Simulation summary

formula & space group & case & functional & result \\
\hline
Sc$_{3}$Sb$_{2}$Se & Immm & - & DFT-PBEsol & N(E) within ~0.2 eV of E$_{F}$ 0.373 states/eV per atom; Voigt–Reuss–Hill shear modulus 44.10 GPa; Young's modulus E in the Hill approximation 111.0 GPa; Poisson's ratio (Voigt–Reuss–Hill average) 0.259; longitudinal wave speed c$_{L}$ in a polycrystal 4.945 km/s; transverse sound velocity v$_{t}$ of the polycrystalline aggregate 2.821 km/s \\
Hf$_{2}$Mn$_{3}$Fe & R$\bar{3}$m & +2% uniaxial strain along [0001] & DFT-HSE06 & N(E) within ~0.2 eV of E$_{F}$ 0.341 states/eV per atom; electron spin polarization in an energy window around E$_{F}$ 50.57 %; maximum local spin moment 3.850 μ_B \\
ZrCuGa$_{2}$ & P4/nmm & - & DFT-PBEsol & N(E) within ~0.2 eV of E$_{F}$ 0.355 states/eV per atom; Voigt–Reuss–Hill shear modulus 65.99 GPa; Young's modulus E in the Hill approximation 165.7 GPa; elastic stiffness coefficient c$_{11}$ 201.6 GPa; elastic stiffness coefficient c$_{12}$ 79.06 GPa; elastic stiffness coefficient c$_{13}$ 73.42 GPa \\
ZrAuAg$_{2}$ & I$\bar{4}$m2 & - & r²SCAN-L & N(E) within ~0.2 eV of E$_{F}$ 0.685 states/eV per atom; ⟨v$_{F}$⟩ 3.979 10⁵ m/s \\
BaNi$_{2}$P$_{2}$ & I4/mmm & at 4.5 GPa & AM05 & N(E) within ~0.2 eV of E$_{F}$ 0.719 states/eV per atom \\
NbPt$_{3}$ & P4/mmm & - & DFT-PBEsol & N(E) within ~0.2 eV of E$_{F}$ 0.802 states/eV per atom; ⟨v$_{F}$⟩ 5.411 10⁵ m/s; Voigt–Reuss–Hill shear modulus 103.8 GPa; Young's modulus E in the Hill approximation 275.5 GPa; elastic stiffness coefficient c$_{11}$ 439.8 GPa; elastic stiffness coefficient c$_{12}$ 142.3 GPa \\
ordered In$_{0.5}$Ga$_{0.5}$S & I4/mcm & - & SCAN+rVV10 & N(E) within ~0.2 eV of E$_{F}$ 0.053 states/eV per atom \\
PtNiCoAl$_{3}$ & P4mm & - & DFT-HSE06 & N(E) within ~0.2 eV of E$_{F}$ 0.269 states/eV per atom \\